Calculated properties

* cubic FeCo4Al3 (space group Im-3m), elements: metals: DFT (r2SCAN) E_form of the lowest-energy stoichiometric antisite pair 0.07 eV
* hexagonal Ba3SnIr2O9 (space group P6_3/mmc): DFT (r2SCAN) net magnetic moment μ 0.0 Bohr magnetons per atom